HfFeIrTl (space group F4̄3m, no. 216)
functional: revTPSS
density of states within about 0.2 eV of the Fermi energy: 0.316 states/eV per atom
average vF: 2.305 10⁵ m/s

gallium oxide (space group P6₃/mmc, no. 194)
functional: HSE06
theoretical Eg (direct): 3.968 eV
measured: Ga2O3 (β, C2/m): smallest direct gap = 4.9 eV (ARPES)

ZrCu₂Zn (space group Fm3̄m, no. 225)
functional: HSE06
lowest ω_opt(Γ) (< 0 if imaginary): 137.2 cm⁻¹

SrPbFeBiO₆ (space group F4̄3m, no. 216), in the SrPbFeNbO₆ lattice
functional: PBEsol+DMFT
long-time d-shell moment in the paramagnet (maximum over sites): 4.496 Bohr magnetons
largest instantaneous d-shell moment m_inst: 4.551 Bohr magnetons

MgSc₂Al (space group Fm3̄m, no. 225)
functional: PET-OMAD-S (machine-learned potential)
K0: 61 GPa

cubic rubidium hexafluorosilicate
functional: PBEsol
volume per atom: 16.5 Å^3/atom

TaNb₄CN₄ (space group P3m1, no. 156)
functional: LDA+SOC
density of states within about 0.2 eV of the Fermi energy: 0.316 states/eV per atom

Cs₂CdGeS₄ (space group I4̄, no. 82)
functional: r2SCAN
directional harmonic mean hole mass ⟨1/mh*⟩⁻¹: 1.749 m₀